Calculated properties

Formula  System  Theory  Remark  (+1/0) charge transition level above the VBM of amorphous In$_{2}$O$_{3}$ [eV]
oxygen vacancy with 2 adjacent Hf replaced by 2 Al near the interface between amorphous HfO$_{2}$ and amorphous In$_{2}$O$_{3}$  at a depth of 0.0 Å in amorphous HfO$_{2}$ from interface 1  HISS  one site in one model; a metastable level in HSE06; the defect moves or rebonds away from this site; a nearby site is lower; a lower state of another sort isn't counted; the same calculation in HSE06 missed its lab check  1.69